Simulation summary

Calculations on Mo$_{4}$SSe$_{3}$Te$_{4}$ in P1 with r2SCAN+rVV10 yield an a-axis length of 3.402 Å, a b lattice parameter of 5.880 Å and a unit cell dimension c of 14.07 Å. Calculations on a Si atom occupying an Al lattice site (Si$_{Al}$) (next to 1 Ag, 6 Al and 5 Cu) in Ag$_{3}$Cu$_{2}$Al$_{5}$ in Cm (sublattice concentration 1/15) with DFT-r2SCAN yield an a-axis length of 9.925 Å, a b lattice parameter of 2.885 Å, a unit cell dimension c of 10.66 Å, an average bond length at the dopant site (12 nearest neighbors) of 2.738 Å and a ΔV/V (per-atom volumes) of -0.131 %. With DFT-r2SCAN, we obtain for Sr2MgZn in Fm-3m an a-axis length of 8.088 Å, a calculated density of 3.326 g/cc, an average distance from each atom to its closest neighbor of 3.502 Å and a minimum atomic pair distance r$_{min}$ of 3.502 Å. Calculations on a Mn atom occupying a Pt lattice site (Mn$_{Pt}$) in L10 CoPt (12.5% Mn-doped) with DFT-r2SCAN yield an a-axis length of 2.664 Å, a unit cell dimension c of 3.745 Å, an average bond length at the dopant site (12 nearest neighbors) of 2.643 Å and a ΔV/V (per-atom volumes) of -0.351 %. Calculations on Fr$_{3}$OI in P6$_{3}$/mmc with DFT-r2SCAN yield an a-axis length of 8.308 Å and a unit cell dimension c of 7.305 Å. With DFT-HSE06, we obtain for In$_{2}$ZrF$_{6}$ in C2/m an a-axis length of 7.106 Å, a b lattice parameter of 7.803 Å, a unit cell dimension c of 7.482 Å, a calculated density of 3.782 g/cc, an average distance from each atom to its closest neighbor of 2.137 Å and a β angle of the conventional unit cell of 113.0 degrees. With DFT-r2SCAN, we obtain for a N atom occupying an O lattice site (N$_{O}$) (site 1 of 3) in CdGa$_{2}$O$_{4}$ in Ama2 (sublattice concentration 1/24) an a-axis length of 8.368 Å, a b lattice parameter of 8.430 Å, a unit cell dimension c of 5.296 Å, an average bond length at the dopant site (2 nearest neighbors) of 1.897 Å and a ΔV/V (per-atom volumes) of 0.654 %. With DFT-r2SCAN, we obtain for a Ca atom occupying a Sc lattice site (Ca$_{Sc}$) in KScTi$_{2}$O$_{6}$ in C2/c (sublattice concentration 1/4) an a-axis length of 9.301 Å, a b lattice parameter of 11.62 Å, a unit cell dimension c of 6.506 Å, an average bond length at the dopant site (4 nearest neighbors) of 2.221 Å and a ΔV/V (per-atom volumes) of 1.291 %.